Simulation summary

[r2SCAN+U] Ti6Ba2O13 (C2/m): calculated electronic band gap = 0.79 eV
[HSE06] YTmRb2Te4 (P2/m) (remark: 4f levels left out): calculated electronic band gap = 1.98 eV
[HSE06] ZnGd2O4 (C2/m): calculated electronic band gap = 4.58 eV
[HSE06] OsLa6Cl10 (P-1): calculated electronic band gap = 0.63 eV